Simulation summary

Task: estimate the r²SCAN+U+rVV10 result for NiMnI4 (R-3m).
Answer: spin splitting between the valence band edges 0.31 eV and spin splitting between the conduction band edges 1.06 eV

Q: What does r²SCAN+U give for GdVO3 (P-1)?
A: The spin splitting between the valence band edges is 2.17 eV and the spin splitting between the conduction band edges is 0.66 eV.